DFT results

At the LDA on r²SCAN+rVV10 geometries level, a freestanding AlN thin film with (110) surfaces and 10 cation layers derived from the Fm-3m rocksalt structure (2 by 2 cell, each surface having taken up 2 HF for every 46 Å²) (remark: not checked against measurements; sensitive to the arrangement of H) shows an absolute difference in E_vac between the top and bottom surfaces of 0.00 eV.
According to r²SCAN on r²SCAN+rVV10 geometries, a freestanding (100)-oriented tetragonal Hf0.5Zr0.5O2 (P42/nmc) thin film with a thickness of 8 cation layers ((hkl) in the 3.6 × 3.6 × 5.2 Å cell setting, Hf/Zr ordered in alternate planes, in-plane ε_xx = ε_yy = -3%, no adsorbates) (remark: not checked against measurements; the film left that phase as it relaxed, and what it became depends on the search) has an absolute difference in E_vac between the top and bottom surfaces of 0.00 eV.
At the LDA on r²SCAN+rVV10 geometries level, an isolated slab of 5 cation layers cut parallel to the (001) plane of β-Ga2O3 (space group C2/m) (indexed with a = 12.2 Å, b = 3.0 Å, c = 5.8 Å, no adsorbates) (remark: not checked against measurements) shows an absolute difference in E_vac between the top and bottom surfaces of 1.18 eV.
At the PBEsol on r²SCAN+rVV10 geometries level, a free-standing (101) film of 6 cation layers cut from rutile (P42/mnm) GeO2 (2×1 cell, with 5 HF taken up on each face per 46 Å² cell) (remark: not checked against measurements; some molecules are loosely bound and turn easily; sensitive to the arrangement of H) shows an absolute difference in E_vac between the top and bottom surfaces of 0.52 eV.
At the r²SCAN+rVV10 level, a free-standing (0001) film of 4 cation layers cut from hexagonal (P-3m1) La2O3 (indexed on a 3.9 × 3.9 × 6.1 Å cell, 2×2 cell, with 3 NH3 taken up on each face per 53 Å² cell) (remark: not checked against measurements; sensitive to the arrangement of H) shows an absolute difference in E_vac between the top and bottom surfaces of 0.01 eV and an IP − IP_bare (each from the bulk valence band edge and averaged over both faces) of -1.80 eV.
According to r²SCAN+rVV10, a free-standing (-111) slab of monoclinic (P21/c) HfO2 with 6 cation layers (2 H2O(ads) per side per cell, cell area 44 Å²) (remark: not checked against measurements; sensitive to the arrangement of H) has an absolute difference in E_vac between the top and bottom surfaces of 0.00 eV and an IP − IP_bare (each from the bulk valence band edge and averaged over both faces) of -0.78 eV.